Calculated properties

tetragonal ScIn(AsO4)2 [#119], calculated at 300 K by r²SCAN => median free path (heat carriers) 26 nm, median speed (heat carriers) 3.4 km/s, median lifetime (heat carriers) 6.9 ps